Task: estimate the r2SCAN+rVV10 result for Au on the As site in arsenic(III) selenide (space group C2/m, No. 12) (at the 4i position with 3 Se nearest neighbours at 2.47 Å on average).
Answer: gold Bader net charge at a total defect charge of +2 0.19 e, gold Bader net charge at a total defect charge of 0 0.16 e and gold Bader net charge at a total defect charge of -2 -0.02 e